First-principles data

Within DFT-HSE06, trigonal cobalt metaphosphate (CoP<sub>2</sub>O<sub>6</sub>) (space group P-31m, trigonal) (remark: not the ground state; doubtful) is found to have a harmonic mean of the directional hole effective masses of 7.768 m_0.
rhombohedral AlO<sub>3</sub>Sb (space group R3m, rhombohedral) was studied in WC, where its calculated lowest direct band-gap energy E<sub>dir</sub> equals 3.105 eV.
cubic AgRhYZn (space group F-43m, cubic) was studied in DFT-HSE06, where its N(E) within ~0.2 eV of E<sub>F</sub> equals 0.481 states/eV per atom, its mean Fermi velocity ⟨v<sub>F</sub>⟩ equals 6.417 10⁵ m/s, its elastic constant C<sub>11</sub> equals 100.3 GPa, its elastic constant C<sub>12</sub> equals 101.6 GPa and its elastic constant C<sub>44</sub> equals 6.22 GPa.
MgZnTe2 (space group R3m) was studied in DFT-r2SCAN, where its lattice parameter a equals 4.436 Å, its c-axis length equals 21.90 Å, its D<sub>calc</sub> equals 4.604 g/cc, its average nearest-neighbour interatomic distance equals 2.689 Å, its distance from zinc to the closest atom in its first coordination shell equals 2.654 Å and its maximum first-shell Zn–neighbour separation r<sub>max</sub> equals 2.694 Å.
Within rSCAN, Ta7Pt (space group I4/mmm) (-1% uniaxial strain along [100]) is found to have a calculated energy band gap of 0.00 eV.
HgInSbSe (space group R3m) was studied in SCAN, where its calculated energy band gap equals 0.00 eV.
orthorhombic CrHf<sub>2</sub>N<sub>3</sub> (space group Immm, orthorhombic) (+1.5% biaxial strain parallel to (001), zero out-of-plane strain) was studied in DFT-HSE06, where its N(E) within ~0.2 eV of E<sub>F</sub> equals 0.177 states/eV per atom, its near-E<sub>F</sub> spin polarization equals -8.60 %, its largest local spin magnetic moment μ<sub>spin</sub> equals 3.075 Bohr magnetons, its E<sub>strain</sub> equals 8.932 meV per atom and its avg. in-plane stress (+ = tension) equals 6.913 GPa.
Within PET-OMat-S+D3(BJ) (machine-learned potential), Cd2Zn3S2Te3 (space group R3m) (+2.4% biaxial strain in the (0001) plane) is found to have a lowest Γ-point phonon frequency excluding acoustic modes (imaginary reported as negative) of 24.20 cm^-1.
Within DFT-r2SCAN, hexagonal Ag<sub>3</sub>B (space group P6<sub>3</sub>22, hexagonal) is found to have a basal-plane resistivity due to electron-phonon scattering at 300 K of 115.0 μΩ-cm, a phonon-induced electrical resistivity in the c direction at 300 K of 68.05 μΩ-cm, an electron-phonon mass enhancement parameter λ of 0.500 and a mean free path l<sub>e</sub> of conduction electrons at 300 K of 8.425 nm.
Within DFT-HSE06, tetragonal Ag<sub>2</sub>AuHf (space group I4/mmm, tetragonal) is found to have a volume of 18.1 Å³ per atom.
Within PET-OMAD-S (machine-learned potential), Ir2AgZn3 (space group Cmmm) is found to have a lowest Γ-point phonon frequency excluding acoustic modes (imaginary reported as negative) of 54.15 cm^-1.
triclinic GeN<sub>8</sub>Sn<sub>3</sub>Zn<sub>4</sub> (space group P1, triclinic) was studied in PET-OMat-S+D3(BJ) (machine-learned potential) (remark: without LO-TO splitting), where its maximum zone-center phonon frequency (no LO-TO splitting) equals 679 cm^-1.
orthorhombic Ag<sub>4</sub>PdRh (space group Pmmm, orthorhombic) was studied in DFT-PBEsol, where its N(E) within ~0.2 eV of E<sub>F</sub> equals 0.555 states/eV per atom, its near-E<sub>F</sub> spin polarization equals -25.98 % and its largest local spin magnetic moment μ<sub>spin</sub> equals 0.533 Bohr magnetons.
Within DFT-HSE06, hexagonal AlGa<sub>4</sub>Sr (space group P6/mmm, hexagonal) (using the SrMgGa<sub>4</sub> cell parameters) is found to have a N(E) within ~0.2 eV of E<sub>F</sub> of 0.342 states/eV per atom.
Within DFT-r2SCAN, ZrNb3C4 (space group I4/mmm) is found to have a basal-plane resistivity due to electron-phonon scattering at 300 K of 27.99 μΩ-cm, a phonon-induced electrical resistivity in the c direction at 300 K of 36.12 μΩ-cm, an electron-phonon mass enhancement parameter λ of 0.937 and a mean free path l<sub>e</sub> of conduction electrons at 300 K of 3.250 nm.
Within DFT-HSE06, monoclinic Ba<sub>2</sub>S<sub>5</sub>Sb<sub>2</sub> (space group P2<sub>1</sub>/c, monoclinic) is found to have a calculated lowest direct band-gap energy E<sub>dir</sub> of 2.259 eV.